First-principles data

Within r2SCAN+rVV10, the reaction Na-O + NH3 → Na-NH2 + H-O of one molecule with one Na-O bond in amorphous Na2Si2O5 (at one 2.2 Å bond picked for a low transition state and for a low product, with the attacked Na bonded to 3 O, and the leaving O to 1 Si and 2 Na at angles of 87° and 145° to the bond, at the transition state) (remark: a learned potential made the glass; other bonds change too) is found to have a Bader charge on the attacked Na atom of 0.87 e, an atoms-in-molecules (AIM) net charge of the leaving oxygen of -1.47 e, an atoms-in-molecules (AIM) net charge of the molecule's nitrogen of -1.48 e and a partial charge (Bader) on the transferred H of 0.64 e.